Calculated properties

Formula	Space group	Case	Method	Remark	Result
diamond-cubic germanium	-	Cu_i	a hydrogen-like model (on r²SCAN's band mass)	a hydrogen-like estimate	donor depth below Ec 0.01 eV; energy separation between the deepest defect level and the nearest band edge 0.01 eV
Rh5Pb3	Pbam	-	r2SCAN	-	incompressibility 160 GPa
Mg2InTaO6	R3	-	r²SCAN+rVV10	-	magnetic moment 0.00 μB per atom
La2ScSi2	P4/mbm	-	the RPA on formation and cohesion (on r²SCAN's orbitals)	-	RPA energy of formation ΔEf -0.72 eV per atom
zinc(II) oxide	F-43m	Au_Zn	r²SCAN, against HSE06's band edges	-	donor depth below Ec 1.56 eV; acceptor charge transition level referenced to the VBM 1.72 eV; energy separation between the deepest defect level and the nearest band edge 0.84 eV
ScS2	C2/m	-	r2SCAN	-	formation enthalpy -1.76 eV per atom
defect chalcopyrite mercury gallium telluride	-	-	r2SCAN	-	incompressibility 31 GPa
ordered Hf0.5Zr0.5W2	F-43m	-	RPBE	−0.14 eV on another face	RPBE adsorption energy of C 0.21 eV
1T-hafnium disulphide	P-3m1	-	r²SCAN+rVV10	-	formation enthalpy -1.81 eV per atom
TiV3C	Pnma	interstitial H	r2SCAN	-	change in total cell magnetisation on addition of one hydrogen atom 0.00 μ_B
Zr5Te8 (0001) surface	R-3m	-	r²SCAN+rVV10	-	surface energy γ 0.46 J/m^2
AgCdGaTe3	I-42d	Zn on Ga's site	the study of a defect in HSE06 (with r²SCAN's lattice and size correction)	-	HSE06 defect acceptor level above the VBM 0.05 eV; HSE06 depth of the defect's deepest level from the nearer band edge 0.05 eV
C15 ScNi2 (210) surface	-	no spin	r2SCAN	-	work function φ 3.83 eV
Rb2HgO2	I4/mmm	-	DD-r²SCANH with spin-orbit coupling	-	calculated Eg 5.03 eV
Li3CuO2	Ibam	-	r2SCAN	-	calculated Eg 2.17 eV
SnS2	Fd-3m	Co on Sn's site	the study of a defect (r²SCAN, along one configuration coordinate)	-	Huang-Rhys factor of the defect 193.7
TaGe	P213	compare: mixture	RPBE against the same mixture relaxed again	-	energy above the competing-phase mixture (RPBE) -1 meV/atom
BaSb2B2O7 (0001) surface	R32	-	r²SCAN+rVV10	-	ionization energy 5.89 eV
monoclinic lanthanum dititanate	-	Na_i	the study of a defect (r²SCAN, against HSE06's band edges, with one trapped carrier's self-interaction removed)	-	E_f(defect) at EF = (EV + EC)/2 for the most favorable chemical potentials -0.51 eV; formation energy of interstitial Na at mid-gap, referenced to elemental Na -1.02 eV
Ni7B3 (10-10) surface	P63mc	no spin	r2SCAN	-	surface energy γ 2.40 J/m^2
ordered MgSnSb1.875As0.125	C2	-	HSEsol	-	mass per unit volume 4.75 g/cm3; formation energy with respect to competing phases 33 meV/atom
NiPdO2	R-3m	-	r2SCAN	-	incompressibility 198 GPa
CrCoB3	Cmcm	-	r2SCAN	-	maximum local magnetic moment 1.68 μ_B; magnetization 0.00 T; modulus of the electron spin polarization P(EF) 0.00 %; energy of the lowest non-ferromagnetic order relative to the ferromagnetic state -34 meV per magnetic atom
Hf2CoGe2	C2/m	-	r2SCAN	-	mass per unit volume 11.44 g/cm3; formation energy with respect to competing phases 13 meV/atom; cohesive energy 5.68 eV per atom; N(EF) 0.56 per eV per atom